First-principles data

When aqueous [ReO2F3(H2O)] (distorted octahedral, singlet) is calculated with ωB97M-V/SMD//B3LYP-D4 with no outer waters, the minimum rhenium–fluorine Wiberg bond index is 0.50, the max Wiberg BO for Re–F bonds is 0.62, the lowest Re–oxo Wiberg bond index is 1.74, the largest Wiberg index of the Re–oxido bonds is 1.79 and the Re–O(H2O) WBI is 0.23.